With HSE06 on r2SCAN geometries, we obtain for an O atom (bonded to 1 In and 2 Ga; 3.46 Å from the defect) at interstitial H (charge +1; as a hydroxyl; nearest metals Zn at 2.4 Å, In at 2.5 Å, Zn at 2.8 Å, Zn at 2.9 Å and Ga at 3.2 Å) in low-density a-InGaZnO4 (ρ = 4.75 g/cm³) (remark: such values missed their lab check; a learned potential made the glass; includes a lasting rearrangement of the glass) an electric quadrupole coupling constant C_Q of the O-17 nucleus of 4.96 MHz.